{"formula": "1T-HfSe2 (monolayer, free-standing), defect: Ni adatom", "xc": "DFT-HSE06", "remark": "the same atoms are lower as another defect; such values missed their lab check", "E(0/1+) - E_VBM [eV]": 0.70, "E_CBM - E(0/1+) [eV]": 0.66, "position of the +1/0 defect transition level relative to E_vac [eV]": -5.44}
{"formula": "α-cristobalite SiO2(101) with 4.9 Q³ silanols/nm²", "case": "Hf atom (in C10H25HfN2O; bonded to O and 2 N, and to 2 O of the surface) of the adsorbed product of the step O-Hf(NEtMe)3* + tBuOH → O-Hf(NEtMe)2(OtBu)* + HNEtMe (earlier: Hf(NEtMe)4 binds at O-H and loses NEtMe as HNEtMe), θ = 0.61 nm⁻²", "xc": "PBEsol ΔSCF on r²SCAN+rVV10 geometries", "remark": "not checked against measurements; the product may have lower forms; less sure for a transition metal in a compound", "Hf 4f7/2 core-level shift with respect to Hf bound to 4 N in gas-phase TEMAH [eV]": 0.93}
{"formula": "dissociation of adsorbed SiCl3N(CH3)2 into adsorbed SiCl2N(CH3)2 and Cl on the Co/Si-terminated CoSi(100) surface", "xc": "harmonic transition-state theory on r²SCAN+rVV10//rev-vdW-DF2", "remark": "the same calculation in rev-vdW-DF2 missed its lab check on barriers; an adsorbed state has a lower form, perhaps behind a barrier; DFT didn't follow the whole path; the slab's lower magnetic state isn't used", "log10 of the forward rate coefficient in s⁻¹ at 200 °C": 8.4, "log10 of the forward rate coefficient in s⁻¹ at 300 °C": 8.9, "log10 of the forward rate coefficient in s⁻¹ at 400 °C": 9.2}
{"formula": "gas-phase ion-pair formation e⁻ + ZnEt(SH) → ZnEt⁺ + SH⁻ + e⁻", "xc": "PBE0-D3(BJ)//ωB97X-D3(BJ)", "remark": "not checked against measurements", "thermodynamic threshold energy at 0 K [eV]": 8.39}
{"formula": "tetragonal AlTi", "sg": "P4/mmm, tetragonal", "case": "sulfur interstitial, in equilibrium with S2 at 1 bar, compound phases excluded", "xc": "PBEsol on rescaled r²SCAN geometries", "remark": "not checked against measurements; run without spin, though r2SCAN would give the crystal moments; beyond the dilute limit, so only a formal value", "log10 of the equilibrium concentration of dissolved S in atoms per host atom at 100 °C": 3.3, "log10 of the equilibrium concentration of dissolved S in atoms per host atom at 400 °C": -0.6}
{"formula": "reaction CN* → C* + N* on Al/Ni-terminated NiAl(110) precovered with 10.7 O per nm²", "case": "cell cross-section 0.94 nm^2", "xc": "rev-vdW-DF2", "remark": "the surface itself rearranges", "C-N bond length in the transition state (breaking bond) [Å]": 1.96, "ν‡ (magnitude of the imaginary frequency, fixed slab) [cm^-1]": 398, "net Bader charge of the adsorbate at the transition state [e]": -3.14, "ZPE difference between transition state and initial state [eV]": -0.05}
{"formula": "r-TiO2 (rutile phase)", "case": "(111) film at -2% biaxial strain, space group Cm, the ideal rutile cell's axes a ≤ b", "xc": "DFT-PBEsol", "remark": "not checked against measurements; its symmetry isn't settled", "a [Å]": 4.527, "unit-cell edge length b [Å]": 4.527, "cell length c [Å]": 2.947, "V/Z [Å³]": 30.18, "maximum deviation of the cell angles from 90° [°]": 1.3}
{"formula": "gas-phase reaction IrCp(cod) → Ir(cod) + Cp", "case": "cod: 1,5-cyclooctadiene", "xc": "r²SCAN-D4//PBE0-D3(BJ)", "remark": "not checked against measurements", "reaction enthalpy for bond cleavage at 298 K [kJ/mol]": 451.7}
{"formula": "N-vacancy defect near the interface of pseudomorphically strained Al0.25Ga0.75N on GaN(0001)", "case": "interface 1: Ga-polar GaN(0001) in contact with Al0.25Ga0.75N, site 1.0 Å into Al0.25Ga0.75N with 4 Ga neighbours", "xc": "HISS", "remark": "one site in one model; a metastable level in HSE06; the same calculation in HSE06 missed its lab check", "E(+3/+2) − EV, with EV of GaN [eV]": 0.94, "E(+2/+1) − EV, with EV of GaN [eV]": 0.87}
{"formula": "Cu on W(110)-supported pseudomorphic bilayer Ta (one adatom)", "xc": "DFT-PBEsol", "remark": "not checked against measurements; the added element's arrangement is assumed", "activation energy for adatom hopping along the easiest direction [eV]": 0.320}
{"formula": "substrate-free film with 2 layers of cations cut parallel to (001) from a theta-phase Al2O3 crystal (C2/m)", "case": "clean slab, indexed to a 11.8 × 2.9 × 5.6 Å bulk cell", "xc": "r²SCAN+rVV10", "remark": "not checked against measurements; the film left that phase as it relaxed, and what it became depends on the search", "effective coordination number in cation layer 1 from the surface, averaged over both faces": 3.9}
{"formula": "W-doped β-Ga2O3 (C2/m, 4.17% of Ga sites substituted, 1.6×10²¹ cm⁻³)", "case": "neutral dopants periodically arranged on Cs sites with 6-fold oxygen coordination, undoped lattice constants from r2SCAN, SOC omitted", "xc": "DFT-r2SCAN", "remark": "not checked against measurements; dopant states pin the Fermi level, so the carrier count is an estimate", "mean energy of the majority-spin W d level in the conduction band (above the valence band edge) [eV]": 3.42, "bottom of the majority-spin W d level in the conduction band (above the valence band edge) [eV]": 3.31, "top of the majority-spin W d level in the conduction band (above the valence band edge) [eV]": 3.52, "filling of the majority-spin W d level in the conduction band [%]": 91, "share on W of the majority-spin W d level in the conduction band [%]": 77}
{"formula": "otherwise H-passivated 4H-SiC(0001)", "case": "reaction Cl* → Cl(g) (desorption of a radical) at a surface Si atom, neighbouring Si atom carrying H, lateral cell area 0.98 nm²", "xc": "r²SCAN+rVV10", "remark": "not checked against measurements", "ΔE_des [eV]": 4.87}
{"formula": "ZnO", "case": "complex formed by silver replacing zinc and sulfur replacing oxygen, charge -1, atom: Ag with 3 O at 2.27 to 2.29 Å, 1 S at 2.45 Å and 2 Zn at 2.86 to 2.87 Å, part of the defect", "xc": "r²SCAN ΔSCF", "remark": "such values missed their lab check, which had only other elements", "Ag 3d core-level shift with respect to Ag_Zn in the -1 charge state [eV]": 0.34, "initial-state Ag 3d binding-energy shift with respect to the Ag_Zn defect with charge -1 [eV]": 0.60, "Ag 3d XPS shift due to final-state effects (referenced to silver substituting for zinc in the -1 charge state) [eV]": -0.26}
{"formula": "the gas-phase ion-pair formation e⁻ + InH2Ph → InH2⁺ + Ph⁻ + e⁻", "xc": "PBE0-D3(BJ)//ωB97X-D3(BJ)", "remark": "not checked against measurements", "thermodynamic threshold energy at 0 K [eV]": 8.86}
{"formula": "clean TiN(100)", "case": "bis(cyclopentadienyl)dimethylhafnium adsorbed, lateral cell area 1.16 nm², under 10 Pa of gas", "xc": "transition-state theory on r²SCAN+rVV10", "remark": "not checked against measurements", "log10 of the equilibrium fractional coverage of the molecular (non-dissociated) precursor state at 250 °C, ignoring its reactions": -5.4}
{"formula": "pristine Ru(0001)", "case": "reaction [C3H8N]* + Hf(NMe2)4 → NMe2* + [C3H8N]Hf(NMe2)3* (Hf(NMe2)4 = tetrakis(dimethylamido)hafnium) at a full inhibitor layer of trimethylamine (bound by NMe3 → C3H8N* + ½ H2; 3.2 per nm²), less one molecule per cell,, simulation cell cross-section 1.57 nm²", "xc": "rev-vdW-DF2//r²SCAN+rVV10", "remark": "not checked against measurements; from a constrained structure, not a true saddle", "ETS relative to the separated reactants [eV]": 0.27, "activation barrier from the adsorbed state [eV]": 1.13}
{"formula": "clean (2 × 1) Si(001) surface", "case": "band of the Ge-H stretch of GeH bonded to Ge and two Si (one mode per cell) at the reacting site after the step SiH2Cl2(g) → SiHCl2* + H* (at the two atoms of one dimer (bare Ge and bare Ge)), supercell cross-section 2.4 nm²", "xc": "rev-vdW-DF2", "remark": "the product may have lower forms", "mean length of the bonds involved in the stretch [Å]": 1.554}
{"formula": "monoclinic HfO2", "sg": "P21/c", "case": "Mg on Hf's site, net spin 0 μB at charge 0 and 1 μB at charge -1", "xc": "HISS", "remark": "one charge is never the lowest (negative U); the carrier changes its orbital on the way; one vibration describes it poorly; the host also self-traps holes; from an extrapolated curve; such barriers missed their lab check, and real ones can be far lower", "Marcus barrier for valence-band hole capture by the -1 charge state [eV]": 0.25}
{"formula": "anatase-type TiO2 with Te occupying 1 of the Ti sites in 16 formula units", "case": "stress-free C2 structure", "xc": "r²SCAN+rVV10", "remark": "not checked against measurements", "smallest unit cell dimension [Å]": 3.797, "intermediate unit-cell dimension [Å]": 3.797, "longest unit-cell edge [Å]": 9.619, "V/Z [Å³]": 34.67, "Δr_max from ideal atomic positions [Å]": 0.22}
{"formula": "gaseous La(NiPr2)3", "xc": "PBE0-D3(BJ)", "R(La-N), central atom-ligand [Å]": 2.326, "intrinsic atomic orbital charge on the central La [e]": 1.09, "atoms-in-molecules (AIM) charge of the central La atom [e]": 2.05}
{"formula": "reactant complex of the gas-phase protolysis WOCl4 + (CH3)2NNH2 → WO(CH3N(CH3)NH)Cl3 + HCl", "case": "multiplicity: singlet", "xc": "PW6B95-D3(BJ)//ωB97X-D3(BJ)", "remark": "not checked against measurements", "enthalpy minus the summed enthalpies of the isolated reactants, all at 298 K [kJ/mol]": -89.6}
{"formula": "gaseous BMe2(NSi2H6)", "case": "name: (disilylamino)dimethylborane", "xc": "CCSD(T)//ωB97X-D3(BJ)", "remark": "not checked against measurements; the ion is at best metastable", "adiabatic EA [eV]": -0.77, "E(neutral) − E(anion) at the anion's equilibrium geometry [eV]": 0.77}
{"formula": "elementary step cyclo-C5* → CCCCC* on the Mo(110) surface", "case": "ring-C5: a ring of bare carbon atoms", "xc": "optB88-vdW//rev-vdW-DF2", "remark": "the same calculation in rev-vdW-DF2 missed its lab check", "reaction barrier measured from the adsorbed reactant [eV]": 0.36}
{"formula": "oxidative attack by aqueous H2O2 on the Ge–H bond of the Ge model cluster GeH(GeH3)2-H", "case": "1 further explicit water, etchant at 1 mol/L, one-step oxidation", "xc": "ωB97M-V/SMD//B3LYP-D4", "remark": "this method missed its lab check; B3LYP-D4 and ωB97M-V disagree, so the saddle may be misplaced; probably too high, as this functional overestimates saddles with a long O-O bond; ωB97M-V's barriers for Ge and SiGe are far above those from measured etch rates", "maximum Gibbs energy rise from the reactants or any minimum to a later transition state at 25 °C [kJ/mol]": 163.4, "log10 of the per-bond transition state theory rate in s⁻¹ at 25 °C in 1 M etchant": -15.8, "log_10 of the per-bond second-order Eyring rate constant (M⁻¹ s⁻¹) at 25 °C in the dilute limit": -15.8}
{"formula": "a-InGaZnO (In:Ga:Zn = 2:1:1)", "case": "O atom (bonded to 4 In at 2.15 to 2.27 Å), quenched structure 3, no defects", "xc": "HSE06 on r²SCAN geometries", "remark": "such values missed their lab check; a learned potential made the glass; the sign means little, as η is near 1", "NQCC C_Q for ¹⁷O [MHz]": 1.80}
{"formula": "near-interfacial C_i defect in the SiO2-on-4H-SiC(1-100) structure", "case": "0.2 Å into the 4H-SiC from interface 1, bonded to 1 C + 1 O at charge +2, bonded to 1 C + 1 O + 1 Si at charge -4", "xc": "DFT-HSE06", "remark": "one site in one model; its depth differs with its charge", "spin-only total magnetic moment of the supercell, charge state -1 [μ_B]": 1, "d(C–O), shortest bond of the C atom, q = -1 [Å]": 1.182, "net atomic charge on the C atom from IAO population analysis, charge state -1 [e]": 0.27, "max. Hirshfeld spin per atom (C, q = -1) [μ_B]": 0.47}
{"formula": "gaseous HI", "case": "name: hydrogen iodide", "xc": "ωB97M-V//ωB97X-D3(BJ)", "ΔE_relax (cation, neutral geometry → cation geometry) [eV]": -0.01}
{"formula": "H atom transfer from adsorbed CH3CH(CH2)CH3 to the Al-terminated Al3Ta(110) surface, leaving CH3C(CH2)CH3*", "xc": "rev-vdW-DF2", "C-H bond length in the transition state (breaking bond) [Å]": 2.03, "ν‡ (magnitude of the imaginary frequency, fixed slab) [cm^-1]": 210, "net Bader charge of the adsorbate at the transition state [e]": -0.82, "ZPE difference between transition state and initial state [eV]": -0.15}
{"formula": "cubic AlRu", "sg": "Pm-3m, cubic", "case": "aluminum-on-ruthenium antisite", "xc": "PBEsol + dilute-defect thermodynamics", "remark": "not checked against measurements", "E_f,eff (low T, stoichiometric composition) [eV]": 1.14}
{"formula": "tetragonal RhLaGe3", "sg": "I4mm, tetragonal", "case": "relaxed using the r2SCAN functional", "xc": "LAK", "Sharvin conductance per unit area through the (001) plane [×10¹⁵ S/m²]": 0.397, "Sharvin conductance per unit area through the (100) plane [×10¹⁵ S/m²]": 0.372, "Sharvin conductance per unit area through the (110) plane [×10¹⁵ S/m²]": 0.366, "Sharvin conductance per unit area through the (101) plane [×10¹⁵ S/m²]": 0.386, "Sharvin conductance per unit area through the (111) plane [×10¹⁵ S/m²]": 0.375}
{"formula": "amorphous In-Ga-Zn oxide (In:Ga:Zn = 1:2:1)", "case": "O atom (bonded to 1 In and 2 Ga; 3.50 Å from the defect) at interstitial H (charge -1; as a hydroxyl; nearest metals In at 2.5 Å, In at 2.6 Å, In at 2.6 Å, Ga at 2.9 Å and In at 3.0 Å)", "xc": "LAK on r²SCAN geometries", "remark": "such values missed their lab check; a learned potential made the glass; it may ionize in a larger cell; metals trap two of the electrons, and in HSE06 such forms are almost never as stable as charge +1; includes a lasting rearrangement of the glass", "NQCC C_Q for ¹⁷O [MHz]": 5.38}